Relaxed structures from a DFT study of these cases:
- a 2-atom Ni cluster on bare Si(100), with buckled dimers (p(2×2))
- a single Ni adatom on bare Si(100), with buckled dimers (p(2×2))
- a 3-atom Ni cluster on bare Si(100), with buckled dimers (p(2×2))
- a 4-atom Ni cluster on bare Si(100), with buckled dimers (p(2×2))
- a 5-atom Ni cluster on bare Si(100), with buckled dimers (p(2×2))
- a 6-atom Ni cluster on bare Si(100), with buckled dimers (p(2×2))

They can include metastable forms and reference structures, such as a clean host or a free molecule. Learned potentials proposed many of the starting structures, and made any amorphous part.

A slab (H16Ni3Si56), relaxed in r2SCAN+rVV10 with the first 32 atoms held:
75
Lattice="10.8715 0 0 0 10.8715 0 0 0 27.7" pbc="T T F"
H 0.814 0.798 2.007
H 6.227 0.815 2
H 1.92 1.904 2.007
H 7.338 1.927 2
H 3.515 3.532 2.007
H 8.969 3.509 2
H 4.622 4.638 2.007
H 10.08 4.621 2
H 6.25 6.233 2.007
H 0.791 6.251 2
H 7.356 7.34 2.007
H 1.903 7.362 2
H 3.533 8.945 2
H 8.951 8.968 2.007
H 4.644 10.056 2
H 10.057 10.074 2.007
Si 0 0 2.928
Si 5.436 0 2.928
Si 2.718 2.718 2.928
Si 8.154 2.718 2.928
Si 0 5.436 2.928
Si 5.436 5.436 2.928
Si 2.718 8.154 2.928
Si 8.154 8.154 2.928
Si 4.077 1.359 4.287
Si 9.513 1.359 4.287
Si 1.359 4.077 4.287
Si 6.795 4.077 4.287
Si 4.077 6.795 4.287
Si 9.513 6.795 4.287
Si 1.359 9.513 4.287
Si 6.795 9.513 4.287
Si 8.117 0.04 5.645
Si 8.177 5.399 5.635
Si 0.044 8.119 5.632
Si 5.405 8.185 5.648
Si 2.721 10.864 5.636
Si 5.462 2.703 5.658
Si 10.843 2.754 5.664
Si 2.695 5.445 5.667
Si 1.378 1.391 6.934
Si 4.089 4.064 6.945
Si 6.785 6.775 6.877
Si 9.539 9.527 6.854
Si 6.812 1.391 7.114
Si 9.503 4.088 7.114
Si 1.331 6.767 7.104
Si 4.014 9.504 7.067
Si 8.283 8.037 8.112
Si 10.846 0.025 8.204
Si 5.424 5.468 8.247
Si 2.795 2.672 8.316
Si 5.463 10.821 8.422
Si 2.672 8.116 8.515
Si 8.115 2.83 8.587
Si 10.87 5.407 8.564
Ni 3.357 10.181 9.396
Ni 7.447 0.759 9.475
Si 6.997 9.294 9.52
Si 9.703 1.43 9.744
Si 1.145 9.54 9.718
Si 1.385 3.902 9.809
Si 6.646 4.253 9.847
Si 4.183 6.803 9.764
Si 9.535 6.963 9.81
Si 4.182 1.482 9.92
Si 2.028 0.73 10.539
Si 8.933 10.215 10.489
Si 3.421 4.74 10.552
Si 7.383 6.38 10.617
Ni 5.414 10.271 10.621
Si 5.737 7.982 11.16
Si 0.43 2.288 11.293
Si 5.042 3.239 11.316
Si 10.475 8.62 11.275

A slab (H16Ni3Si56), relaxed in r2SCAN+rVV10 with the first 32 atoms held:
75
Lattice="10.8715 0 0 0 10.8715 0 0 0 27.7" pbc="T T F"
H 0.814 0.798 2.007
H 6.227 0.815 2
H 1.92 1.904 2.007
H 7.338 1.927 2
H 3.515 3.532 2.007
H 8.969 3.509 2
H 4.622 4.638 2.007
H 10.08 4.621 2
H 6.25 6.233 2.007
H 0.791 6.251 2
H 7.356 7.34 2.007
H 1.903 7.362 2
H 3.533 8.945 2
H 8.951 8.968 2.007
H 4.644 10.056 2
H 10.057 10.074 2.007
Si 0 0 2.928
Si 5.436 0 2.928
Si 2.718 2.718 2.928
Si 8.154 2.718 2.928
Si 0 5.436 2.928
Si 5.436 5.436 2.928
Si 2.718 8.154 2.928
Si 8.154 8.154 2.928
Si 4.077 1.359 4.287
Si 9.513 1.359 4.287
Si 1.359 4.077 4.287
Si 6.795 4.077 4.287
Si 4.077 6.795 4.287
Si 9.513 6.795 4.287
Si 1.359 9.513 4.287
Si 6.795 9.513 4.287
Si 5.48 2.68 5.64
Si 10.818 2.737 5.621
Si 2.725 5.449 5.629
Si 0.03 8.136 5.621
Si 2.742 10.848 5.635
Si 8.152 0.012 5.675
Si 8.158 5.424 5.663
Si 5.393 8.188 5.658
Si 1.34 1.362 6.868
Si 4.137 4.091 6.906
Si 9.565 9.505 6.946
Si 1.424 6.85 7.017
Si 6.811 6.844 6.951
Si 6.796 1.356 7.116
Si 9.496 4.054 7.08
Si 4.075 9.55 7.111
Si 2.694 2.752 8.131
Si 0.026 0.033 8.266
Si 0.034 5.473 8.294
Si 5.421 5.461 8.316
Si 8.188 8.187 8.292
Ni 7.739 5.033 8.449
Si 5.444 0.016 8.544
Si 2.739 8.17 8.493
Si 7.956 2.679 8.697
Ni 9.914 3.652 9.386
Si 3.847 1.414 9.712
Si 1.395 3.925 9.653
Si 9.319 6.697 9.742
Si 9.624 1.324 9.793
Si 4.15 6.771 9.799
Si 1.184 9.425 9.787
Si 6.799 9.364 9.833
Si 6.468 3.956 10.096
Ni 0.461 5.871 10.436
Si 1.754 0.701 10.451
Si 4.151 3.618 10.557
Si 7.228 6.082 10.598
Si 8.896 10.085 10.591
Si 2.738 5.365 11.149
Si 0.344 2.425 11.226
Si 10.459 8.37 11.154
Si 5.739 7.777 11.268

A slab (H16Ni3Si56), relaxed in r2SCAN+rVV10 with the first 32 atoms held:
75
Lattice="10.8715 0 0 0 10.8715 0 0 0 27.7" pbc="T T F"
H 0.814 0.798 2.007
H 6.227 0.815 2
H 1.92 1.904 2.007
H 7.338 1.927 2
H 3.515 3.532 2.007
H 8.969 3.509 2
H 4.622 4.638 2.007
H 10.08 4.621 2
H 6.25 6.233 2.007
H 0.791 6.251 2
H 7.356 7.34 2.007
H 1.903 7.362 2
H 3.533 8.945 2
H 8.951 8.968 2.007
H 4.644 10.056 2
H 10.057 10.074 2.007
Si 0 0 2.928
Si 5.436 0 2.928
Si 2.718 2.718 2.928
Si 8.154 2.718 2.928
Si 0 5.436 2.928
Si 5.436 5.436 2.928
Si 2.718 8.154 2.928
Si 8.154 8.154 2.928
Si 4.077 1.359 4.287
Si 9.513 1.359 4.287
Si 1.359 4.077 4.287
Si 6.795 4.077 4.287
Si 4.077 6.795 4.287
Si 9.513 6.795 4.287
Si 1.359 9.513 4.287
Si 6.795 9.513 4.287
Si 8.153 0.002 5.642
Si 5.469 2.682 5.642
Si 10.819 2.755 5.617
Si 2.693 5.483 5.622
Si 2.76 10.829 5.636
Si 8.179 5.421 5.668
Si 0.022 8.124 5.662
Si 5.418 8.17 5.653
Si 1.302 1.327 6.829
Si 4.098 4.118 6.858
Si 6.793 6.811 6.945
Si 9.488 9.476 6.954
Si 6.859 1.361 7.079
Si 9.537 4.085 7.115
Si 1.372 6.786 7.109
Si 4.088 9.486 7.093
Si 2.549 2.862 8.027
Si 5.467 5.402 8.241
Si 0.07 10.791 8.214
Si 8.089 8.178 8.337
Si 5.488 0.056 8.475
Si 8.213 2.693 8.521
Si 10.869 5.46 8.551
Si 2.763 8.012 8.58
Si 3.779 1.557 9.387
Ni 3.633 9.97 9.35
Si 9.683 1.211 9.74
Si 6.754 4.099 9.74
Ni 7.399 0.665 9.838
Si 1.434 3.97 9.784
Si 4.248 6.608 9.846
Si 9.549 6.992 9.838
Si 1.318 9.562 9.771
Si 6.7 9.344 9.959
Si 0.94 1.815 10.601
Si 3.562 4.495 10.636
Si 7.509 6.154 10.558
Si 8.876 10.025 10.611
Ni 5.057 0.618 10.794
Si 5.169 2.869 11.02
Si 2.623 0.289 11.117
Si 5.842 7.598 11.334
Si 10.594 8.588 11.274

A slab (H16Ni3Si56), relaxed in r2SCAN+rVV10 with the first 32 atoms held:
75
Lattice="10.8715 0 0 0 10.8715 0 0 0 27.7" pbc="T T F"
H 0.814 0.798 2.007
H 6.227 0.815 2
H 1.92 1.904 2.007
H 7.338 1.927 2
H 3.515 3.532 2.007
H 8.969 3.509 2
H 4.622 4.638 2.007
H 10.08 4.621 2
H 6.25 6.233 2.007
H 0.791 6.251 2
H 7.356 7.34 2.007
H 1.903 7.362 2
H 3.533 8.945 2
H 8.951 8.968 2.007
H 4.644 10.056 2
H 10.057 10.074 2.007
Si 0 0 2.928
Si 5.436 0 2.928
Si 2.718 2.718 2.928
Si 8.154 2.718 2.928
Si 0 5.436 2.928
Si 5.436 5.436 2.928
Si 2.718 8.154 2.928
Si 8.154 8.154 2.928
Si 4.077 1.359 4.287
Si 9.513 1.359 4.287
Si 1.359 4.077 4.287
Si 6.795 4.077 4.287
Si 4.077 6.795 4.287
Si 9.513 6.795 4.287
Si 1.359 9.513 4.287
Si 6.795 9.513 4.287
Si 5.485 2.681 5.642
Si 10.837 2.751 5.644
Si 8.183 5.38 5.648
Si 0.042 8.134 5.639
Si 5.427 8.149 5.62
Si 2.718 10.857 5.617
Si 8.133 0.019 5.661
Si 2.699 5.474 5.655
Si 1.325 1.343 6.912
Si 4.087 4.055 6.884
Si 6.832 6.776 6.916
Si 9.543 9.511 6.913
Si 6.827 1.378 7.123
Si 9.537 4.097 7.116
Si 1.395 6.852 7.105
Si 4.117 9.623 7.071
Ni 4.982 7.661 7.891
Si 2.711 2.71 8.172
Si 8.218 8.118 8.214
Si 10.844 0.012 8.287
Si 5.338 5.388 8.327
Si 8.189 2.75 8.546
Si 0.051 5.474 8.49
Si 5.481 0.072 8.582
Si 2.743 8.171 8.598
Ni 3.147 10.471 9.007
Si 1.517 4.042 9.674
Si 7.055 9.451 9.737
Si 9.758 1.494 9.844
Si 4.061 1.614 9.783
Si 6.664 4.073 9.824
Si 9.526 6.909 9.773
Ni 4.894 9.09 9.923
Si 1.173 9.571 9.854
Si 4.261 6.942 9.986
Si 3.614 4.81 10.435
Si 7.449 6.156 10.499
Si 1.961 0.777 10.607
Si 9.023 10.29 10.589
Si 0.529 2.513 11.242
Si 5.049 3.151 11.342
Si 10.448 8.56 11.271
Si 6.101 7.846 11.398

A slab (H16Ni3Si56), relaxed in r2SCAN+rVV10 with the first 32 atoms held:
75
Lattice="10.8715 0 0 0 10.8715 0 0 0 27.7" pbc="T T F"
H 0.814 0.798 2.007
H 6.227 0.815 2
H 1.92 1.904 2.007
H 7.338 1.927 2
H 3.515 3.532 2.007
H 8.969 3.509 2
H 4.622 4.638 2.007
H 10.08 4.621 2
H 6.25 6.233 2.007
H 0.791 6.251 2
H 7.356 7.34 2.007
H 1.903 7.362 2
H 3.533 8.945 2
H 8.951 8.968 2.007
H 4.644 10.056 2
H 10.057 10.074 2.007
Si 0 0 2.928
Si 5.436 0 2.928
Si 2.718 2.718 2.928
Si 8.154 2.718 2.928
Si 0 5.436 2.928
Si 5.436 5.436 2.928
Si 2.718 8.154 2.928
Si 8.154 8.154 2.928
Si 4.077 1.359 4.287
Si 9.513 1.359 4.287
Si 1.359 4.077 4.287
Si 6.795 4.077 4.287
Si 4.077 6.795 4.287
Si 9.513 6.795 4.287
Si 1.359 9.513 4.287
Si 6.795 9.513 4.287
Si 8.132 0.009 5.639
Si 5.478 2.668 5.639
Si 10.839 2.769 5.627
Si 2.714 5.424 5.624
Si 0.011 8.14 5.624
Si 2.749 10.856 5.643
Si 8.125 5.45 5.684
Si 5.417 8.191 5.671
Si 1.351 1.379 6.874
Si 4.088 4.031 6.899
Si 9.496 9.498 6.921
Si 1.316 6.734 6.994
Si 6.715 6.809 7.035
Si 6.81 1.33 7.099
Si 9.503 4.094 7.072
Si 4.088 9.535 7.105
Si 10.862 0.033 8.175
Si 2.747 2.66 8.226
Si 5.379 5.303 8.347
Si 2.731 8.006 8.311
Si 8.168 8.157 8.31
Si 8.22 2.686 8.467
Si 10.86 5.444 8.473
Si 5.531 -0.001 8.607
Ni 4.565 7.165 9.311
Si 1.326 9.55 9.461
Ni 3.713 9.64 9.568
Si 6.811 4.052 9.732
Si 1.646 4.239 9.673
Si 4.042 1.436 9.787
Si 9.758 1.423 9.75
Si 9.555 6.935 9.817
Si 7.011 9.505 9.874
Si 3.631 5.38 10.356
Si 1.017 2.116 10.457
Si 7.483 6.128 10.545
Si 9.143 10.208 10.589
Si 4.91 3.396 10.881
Si 2.399 0.381 11.136
Si 6.015 7.781 11.144
Si 10.693 8.586 11.149
Si 3.653 7.651 11.32
Ni 2.004 9.114 11.484

A slab (H16Ni3Si56), relaxed in r2SCAN+rVV10 with the first 32 atoms held:
75
Lattice="10.8715 0 0 0 10.8715 0 0 0 27.7" pbc="T T F"
H 0.814 0.798 2.007
H 6.227 0.815 2
H 1.92 1.904 2.007
H 7.338 1.927 2
H 3.515 3.532 2.007
H 8.969 3.509 2
H 4.622 4.638 2.007
H 10.08 4.621 2
H 6.25 6.233 2.007
H 0.791 6.251 2
H 7.356 7.34 2.007
H 1.903 7.362 2
H 3.533 8.945 2
H 8.951 8.968 2.007
H 4.644 10.056 2
H 10.057 10.074 2.007
Si 0 0 2.928
Si 5.436 0 2.928
Si 2.718 2.718 2.928
Si 8.154 2.718 2.928
Si 0 5.436 2.928
Si 5.436 5.436 2.928
Si 2.718 8.154 2.928
Si 8.154 8.154 2.928
Si 4.077 1.359 4.287
Si 9.513 1.359 4.287
Si 1.359 4.077 4.287
Si 6.795 4.077 4.287
Si 4.077 6.795 4.287
Si 9.513 6.795 4.287
Si 1.359 9.513 4.287
Si 6.795 9.513 4.287
Si 5.47 2.69 5.62
Si 10.826 2.754 5.648
Si 8.187 5.409 5.64
Si 2.707 5.452 5.612
Si 5.388 8.209 5.635
Si 2.742 10.849 5.636
Si 8.125 0.031 5.682
Si 0.038 8.109 5.66
Si 6.664 6.694 6.837
Si 1.332 1.339 6.88
Si 4.005 3.996 6.862
Si 9.431 9.415 6.966
Si 6.749 1.381 7.111
Si 9.501 4.094 7.112
Si 1.395 6.709 7.1
Si 4.075 9.538 7.096
Ni 0.442 8.607 8
Ni 8.649 0.427 8.094
Si 2.668 2.689 8.204
Si 5.341 5.316 8.154
Si 0.073 0.03 8.314
Si 5.388 0.053 8.503
Si 8.194 2.721 8.526
Si 0.041 5.401 8.524
Si 2.718 8.206 8.491
Si 7.613 7.599 8.706
Ni 9.176 9.092 9.172
Si 4.18 6.763 9.638
Si 3.989 1.502 9.738
Si 6.62 4.067 9.662
Si 1.381 3.909 9.766
Si 6.987 9.731 9.811
Si 9.704 1.419 9.905
Si 9.694 6.929 9.895
Si 1.276 9.467 9.966
Si 1.896 0.743 10.478
Si 3.446 4.727 10.464
Si 7.679 5.986 10.571
Si 6.079 7.718 10.675
Si 8.743 10.487 11.114
Si 4.993 3.15 11.16
Si 10.349 8.695 11.306
Si 0.439 2.394 11.35

A slab (H16Ni3Si56), relaxed in r2SCAN+rVV10 with the first 32 atoms held:
75
Lattice="10.8715 0 0 0 10.8715 0 0 0 27.7" pbc="T T F"
H 0.814 0.798 2.007
H 6.227 0.815 2
H 1.92 1.904 2.007
H 7.338 1.927 2
H 3.515 3.532 2.007
H 8.969 3.509 2
H 4.622 4.638 2.007
H 10.08 4.621 2
H 6.25 6.233 2.007
H 0.791 6.251 2
H 7.356 7.34 2.007
H 1.903 7.362 2
H 3.533 8.945 2
H 8.951 8.968 2.007
H 4.644 10.056 2
H 10.057 10.074 2.007
Si 0 0 2.928
Si 5.436 0 2.928
Si 2.718 2.718 2.928
Si 8.154 2.718 2.928
Si 0 5.436 2.928
Si 5.436 5.436 2.928
Si 2.718 8.154 2.928
Si 8.154 8.154 2.928
Si 4.077 1.359 4.287
Si 9.513 1.359 4.287
Si 1.359 4.077 4.287
Si 6.795 4.077 4.287
Si 4.077 6.795 4.287
Si 9.513 6.795 4.287
Si 1.359 9.513 4.287
Si 6.795 9.513 4.287
Si 5.472 2.669 5.638
Si 8.17 5.419 5.638
Si 0.031 8.105 5.646
Si 2.736 10.868 5.637
Si 8.172 10.851 5.604
Si 10.838 2.763 5.654
Si 2.707 5.443 5.662
Si 5.408 8.205 5.66
Si 1.359 1.38 6.911
Si 4.075 4.018 6.944
Si 6.769 6.78 6.913
Si 9.528 9.469 6.94
Si 6.871 1.392 7.072
Si 9.504 4.116 7.1
Si 1.381 6.795 7.11
Si 4.076 9.569 7.097
Ni 7.194 9.991 7.53
Si 5.427 5.413 8.238
Si 0.022 10.867 8.202
Si 2.692 2.695 8.319
Si 8.166 8.048 8.293
Si 8.172 2.799 8.542
Si 0.003 5.461 8.534
Si 2.731 8.189 8.493
Si 5.332 0.067 8.607
Ni 5.664 2.483 8.693
Ni 7.459 0.737 9.444
Si 9.698 1.351 9.7
Si 4.187 6.782 9.734
Si 1.268 9.596 9.733
Si 1.297 3.93 9.821
Si 6.763 4.233 9.809
Si 6.728 9.37 9.819
Si 9.613 7.01 9.853
Si 4.055 1.526 9.975
Si 3.362 4.753 10.499
Si 7.502 6.312 10.542
Si 8.801 10.166 10.534
Si 1.984 0.777 10.589
Si 5.059 3.284 11.231
Si 0.338 2.298 11.277
Si 5.777 7.745 11.251
Si 10.507 8.709 11.256

A slab (H16Ni3Si56), relaxed in PBEsol with the first 32 atoms held:
75
Lattice="10.8715 0 0 0 10.8715 0 0 0 27.7" pbc="T T F"
H 0.814 0.798 2.007
H 6.227 0.815 2
H 1.92 1.904 2.007
H 7.338 1.927 2
H 3.515 3.532 2.007
H 8.969 3.509 2
H 4.622 4.638 2.007
H 10.08 4.621 2
H 6.25 6.233 2.007
H 0.791 6.251 2
H 7.356 7.34 2.007
H 1.903 7.362 2
H 3.533 8.945 2
H 8.951 8.968 2.007
H 4.644 10.056 2
H 10.057 10.074 2.007
Si 0 0 2.928
Si 5.436 0 2.928
Si 2.718 2.718 2.928
Si 8.154 2.718 2.928
Si 0 5.436 2.928
Si 5.436 5.436 2.928
Si 2.718 8.154 2.928
Si 8.154 8.154 2.928
Si 4.077 1.359 4.287
Si 9.513 1.359 4.287
Si 1.359 4.077 4.287
Si 6.795 4.077 4.287
Si 4.077 6.795 4.287
Si 9.513 6.795 4.287
Si 1.359 9.513 4.287
Si 6.795 9.513 4.287
Si 5.484 2.678 5.637
Si 10.812 2.741 5.613
Si 2.727 5.449 5.622
Si 0.028 8.14 5.616
Si 2.747 10.843 5.629
Si 8.155 0.006 5.676
Si 8.155 5.425 5.669
Si 5.393 8.188 5.654
Si 1.341 1.363 6.846
Si 4.147 4.101 6.897
Si 1.447 6.875 6.996
Si 6.816 6.856 6.957
Si 9.571 9.504 6.955
Si 6.799 1.353 7.109
Si 9.492 4.048 7.075
Si 4.083 9.555 7.103
Si 2.714 2.736 8.101
Si 0.093 5.441 8.232
Si 0.027 0.053 8.259
Si 5.415 5.472 8.318
Si 8.216 8.166 8.313
Ni 7.723 5.019 8.447
Si 5.457 0.005 8.538
Si 2.749 8.184 8.484
Si 7.942 2.675 8.697
Ni 9.895 3.692 9.402
Si 1.401 3.919 9.608
Si 3.813 1.366 9.689
Si 9.275 6.558 9.704
Si 9.617 1.336 9.786
Si 4.135 6.773 9.801
Si 6.798 9.341 9.835
Si 1.158 9.396 9.771
Si 6.399 3.921 10.075
Si 1.681 0.706 10.392
Ni 0.445 5.87 10.399
Si 4.052 3.607 10.484
Si 8.938 10.028 10.521
Si 7.155 6.058 10.581
Si 10.465 8.254 11.097
Si 0.326 2.478 11.227
Si 2.695 5.391 11.157
Si 5.714 7.781 11.29

A slab (H16Ni3Si56), relaxed in rev-vdW-DF2 with the first 32 atoms held:
75
Lattice="10.8715 0 0 0 10.8715 0 0 0 27.7" pbc="T T F"
H 0.814 0.798 2.007
H 6.227 0.815 2
H 1.92 1.904 2.007
H 7.338 1.927 2
H 3.515 3.532 2.007
H 8.969 3.509 2
H 4.622 4.638 2.007
H 10.08 4.621 2
H 6.25 6.233 2.007
H 0.791 6.251 2
H 7.356 7.34 2.007
H 1.903 7.362 2
H 3.533 8.945 2
H 8.951 8.968 2.007
H 4.644 10.056 2
H 10.057 10.074 2.007
Si 0 0 2.928
Si 5.436 0 2.928
Si 2.718 2.718 2.928
Si 8.154 2.718 2.928
Si 0 5.436 2.928
Si 5.436 5.436 2.928
Si 2.718 8.154 2.928
Si 8.154 8.154 2.928
Si 4.077 1.359 4.287
Si 9.513 1.359 4.287
Si 1.359 4.077 4.287
Si 6.795 4.077 4.287
Si 4.077 6.795 4.287
Si 9.513 6.795 4.287
Si 1.359 9.513 4.287
Si 6.795 9.513 4.287
Si 10.815 2.739 5.634
Si 2.73 5.445 5.64
Si 0.029 8.138 5.633
Si 2.739 10.85 5.646
Si 8.152 0.012 5.684
Si 5.479 2.683 5.653
Si 8.156 5.427 5.666
Si 5.391 8.187 5.668
Si 1.334 1.36 6.891
Si 4.135 4.088 6.938
Si 6.803 6.832 6.971
Si 1.437 6.857 7.029
Si 9.559 9.505 6.969
Si 6.793 1.353 7.131
Si 9.489 4.065 7.093
Si 4.073 9.551 7.127
Si 2.688 2.745 8.165
Si 0.02 0.032 8.299
Si 0.048 5.475 8.304
Si 8.173 8.186 8.313
Si 5.417 5.452 8.363
Ni 7.719 5.004 8.529
Si 2.746 8.168 8.52
Si 5.444 0.012 8.568
Si 7.935 2.653 8.753
Ni 9.898 3.662 9.416
Si 1.388 3.918 9.7
Si 9.625 1.319 9.848
Si 3.844 1.403 9.75
Si 9.296 6.677 9.75
Si 4.149 6.772 9.849
Si 1.174 9.406 9.817
Si 6.786 9.355 9.872
Si 6.47 3.921 10.21
Si 1.752 0.686 10.514
Ni 0.448 5.888 10.48
Si 4.135 3.612 10.633
Si 8.9 10.061 10.635
Si 7.214 6.08 10.675
Si 2.719 5.389 11.227
Si 10.476 8.322 11.22
Si 0.337 2.43 11.32
Si 5.712 7.797 11.36

A slab (H16Ni3Si56), relaxed in PBEsol with the first 32 atoms held:
75
Lattice="10.8715 0 0 0 10.8715 0 0 0 27.7" pbc="T T F"
H 0.814 0.798 2.007
H 6.227 0.815 2
H 1.92 1.904 2.007
H 7.338 1.927 2
H 3.515 3.532 2.007
H 8.969 3.509 2
H 4.622 4.638 2.007
H 10.08 4.621 2
H 6.25 6.233 2.007
H 0.791 6.251 2
H 7.356 7.34 2.007
H 1.903 7.362 2
H 3.533 8.945 2
H 8.951 8.968 2.007
H 4.644 10.056 2
H 10.057 10.074 2.007
Si 0 0 2.928
Si 5.436 0 2.928
Si 2.718 2.718 2.928
Si 8.154 2.718 2.928
Si 0 5.436 2.928
Si 5.436 5.436 2.928
Si 2.718 8.154 2.928
Si 8.154 8.154 2.928
Si 4.077 1.359 4.287
Si 9.513 1.359 4.287
Si 1.359 4.077 4.287
Si 6.795 4.077 4.287
Si 4.077 6.795 4.287
Si 9.513 6.795 4.287
Si 1.359 9.513 4.287
Si 6.795 9.513 4.287
Si 5.45 2.686 5.643
Si 8.179 5.414 5.627
Si 0.041 8.105 5.632
Si 5.423 8.204 5.648
Si 2.748 10.857 5.63
Si 8.131 10.865 5.631
Si 10.857 2.752 5.652
Si 2.687 5.446 5.66
Si 1.393 1.382 6.914
Si 4.053 4.03 6.94
Si 6.792 6.793 6.898
Si 9.512 9.475 6.889
Si 6.763 1.336 7.07
Si 9.508 4.101 7.073
Si 1.369 6.795 7.102
Si 4.089 9.578 7.098
Ni 6.54 9.804 7.334
Si 10.86 0.008 8.154
Si 5.406 5.446 8.196
Si 8.143 8.146 8.241
Si 2.733 2.635 8.39
Ni 5.196 2.509 8.55
Si 8.129 2.785 8.476
Si 10.859 5.458 8.517
Si 2.724 8.195 8.47
Si 5.164 0.125 8.701
Ni 7.371 0.694 9.216
Si 9.636 1.355 9.649
Si 6.702 4.191 9.728
Si 4.161 6.766 9.707
Si 6.644 9.353 9.743
Si 1.236 9.609 9.678
Si 1.239 3.889 9.814
Si 9.59 7.037 9.804
Si 4.061 1.497 10.242
Si 8.785 10.087 10.323
Si 1.873 0.883 10.42
Si 7.463 6.304 10.407
Si 3.324 4.715 10.451
Si 5.772 7.708 11.221
Si 10.487 8.732 11.231
Si 0.221 2.306 11.307
Si 5.065 3.367 11.29

A slab (H16Ni3Si56), relaxed in rev-vdW-DF2 with the first 32 atoms held:
75
Lattice="10.8715 0 0 0 10.8715 0 0 0 27.7" pbc="T T F"
H 0.814 0.798 2.007
H 6.227 0.815 2
H 1.92 1.904 2.007
H 7.338 1.927 2
H 3.515 3.532 2.007
H 8.969 3.509 2
H 4.622 4.638 2.007
H 10.08 4.621 2
H 6.25 6.233 2.007
H 0.791 6.251 2
H 7.356 7.34 2.007
H 1.903 7.362 2
H 3.533 8.945 2
H 8.951 8.968 2.007
H 4.644 10.056 2
H 10.057 10.074 2.007
Si 0 0 2.928
Si 5.436 0 2.928
Si 2.718 2.718 2.928
Si 8.154 2.718 2.928
Si 0 5.436 2.928
Si 5.436 5.436 2.928
Si 2.718 8.154 2.928
Si 8.154 8.154 2.928
Si 4.077 1.359 4.287
Si 9.513 1.359 4.287
Si 1.359 4.077 4.287
Si 6.795 4.077 4.287
Si 4.077 6.795 4.287
Si 9.513 6.795 4.287
Si 1.359 9.513 4.287
Si 6.795 9.513 4.287
Si 2.747 10.858 5.648
Si 8.146 10.865 5.617
Si 5.449 2.683 5.659
Si 10.849 2.759 5.66
Si 8.183 5.409 5.651
Si 2.661 5.473 5.655
Si 0.015 8.125 5.659
Si 5.428 8.196 5.665
Si 1.361 1.368 6.921
Si 4.039 4.095 6.927
Si 6.798 6.786 6.93
Si 9.507 9.482 6.972
Si 6.923 1.402 7.129
Si 9.546 4.126 7.122
Si 1.37 6.822 7.129
Si 4.088 9.542 7.104
Ni 7.143 9.929 7.559
Ni 5.022 2.314 8.069
Si 0.001 0.012 8.222
Si 5.408 5.455 8.233
Si 8.193 8.027 8.347
Si 2.688 2.65 8.364
Si 2.74 8.193 8.516
Si 5.311 0.047 8.624
Si 8.218 2.821 8.581
Si 0.043 5.47 8.572
Ni 7.534 0.701 9.409
Si 1.328 9.672 9.731
Si 9.748 1.391 9.786
Si 6.73 4.247 9.762
Si 4.2 6.8 9.784
Si 1.336 3.935 9.877
Si 9.69 7.032 9.925
Si 6.765 9.363 9.886
Si 4.229 1.585 10.108
Si 2.059 0.917 10.492
Si 7.539 6.337 10.52
Si 3.403 4.761 10.591
Si 8.863 10.158 10.591
Si 5.801 7.744 11.341
Si 10.623 8.746 11.325
Si 0.38 2.341 11.415
Si 5.147 3.379 11.394

A slab (H16Ni4Si56), relaxed in r2SCAN+rVV10 with the first 32 atoms held:
76
Lattice="10.8715 0 0 0 10.8715 0 0 0 27.7" pbc="T T F"
H 0.814 0.798 2.007
H 6.227 0.815 2
H 1.92 1.904 2.007
H 7.338 1.927 2
H 3.515 3.532 2.007
H 8.969 3.509 2
H 4.622 4.638 2.007
H 10.08 4.621 2
H 6.25 6.233 2.007
H 0.791 6.251 2
H 7.356 7.34 2.007
H 1.903 7.362 2
H 3.533 8.945 2
H 8.951 8.968 2.007
H 4.644 10.056 2
H 10.057 10.074 2.007
Si 0 0 2.928
Si 5.436 0 2.928
Si 2.718 2.718 2.928
Si 8.154 2.718 2.928
Si 0 5.436 2.928
Si 5.436 5.436 2.928
Si 2.718 8.154 2.928
Si 8.154 8.154 2.928
Si 4.077 1.359 4.287
Si 9.513 1.359 4.287
Si 1.359 4.077 4.287
Si 6.795 4.077 4.287
Si 4.077 6.795 4.287
Si 9.513 6.795 4.287
Si 1.359 9.513 4.287
Si 6.795 9.513 4.287
Si 2.664 5.458 5.626
Si 0.031 8.101 5.642
Si 5.41 8.212 5.626
Si 2.767 10.845 5.644
Si 8.135 0.016 5.654
Si 5.473 2.678 5.671
Si 10.851 2.742 5.654
Si 8.192 5.402 5.675
Si 1.399 1.37 6.887
Si 4.011 4.051 6.867
Si 6.818 6.866 6.868
Si 9.505 9.468 6.886
Si 6.813 1.32 7.141
Si 9.549 4.059 7.147
Si 1.357 6.776 7.117
Si 4.094 9.519 7.119
Si 5.21 5.663 8.013
Si 0.073 10.797 8.119
Si 2.722 2.699 8.289
Si 8.174 8.151 8.291
Si 7.97 2.893 8.516
Si 2.692 8.18 8.512
Si 0.033 5.442 8.595
Si 5.434 10.843 8.593
Si 6.438 4.429 9.413
Si 9.68 1.192 9.542
Ni 9.893 3.464 9.64
Ni 7.411 0.974 9.668
Si 4.073 1.491 9.819
Si 4.101 6.775 9.767
Si 9.383 6.801 9.821
Si 1.278 9.594 9.768
Si 1.422 3.93 9.853
Si 6.95 9.456 9.858
Si 2.001 0.769 10.606
Si 3.536 4.668 10.625
Si 6.208 7.342 10.625
Si 10.101 8.875 10.609
Ni 7.498 3.373 10.897
Si 5.227 3.129 11.148
Si 7.741 5.645 11.143
Si 0.399 2.282 11.277
Si 8.596 10.478 11.292
Ni 9.142 1.738 11.518
